Calculated properties

near-interfacial V_O in an amorphous HfO2/InGaZn4O7 bilayer, both layers amorphous, 0.6 Å into the amorphous InGaZn4O7 from interface 1, total charge +1, reaction: H in the O vacancy → the vacancy + H on a nearby anion by HISS + transition-state theory with a kT/h prefactor (remark: one path at one site in one model; not checked against measurements) => log10(kf/s⁻¹) with zero-point energy correction at 125 °C -0.6, log10(kf/s⁻¹) with zero-point energy correction at 400 °C 5.2
otherwise clean Si(001)-2×1 with one C atom occupying the closest equivalent top site that is not bonded to the site, reaction SiH3* → SiH2* + H* (decomposition of an adsorbed fragment; the group's H moves to a surface Si atom that is three or more bonds from its site, and its Si atom bonds to a surface Si atom that is bonded to its site) at the two atoms of one dimer (Si-SiH3 and Si-H), cell cross-section 2.36 nm² parallel to the surface by rev-vdW-DF2//r²SCAN+rVV10 (remark: r2SCAN+rVV10 missed its lab check on barriers; a bare dimer is flat rather than buckled in some state; a lower path may exist; a spin crossing wasn't calculated; a structure isn't fully relaxed; its electronic state is in doubt; the product isn't quite the equation's) => activation energy of the reverse reaction starting from an intermediate 0.30 eV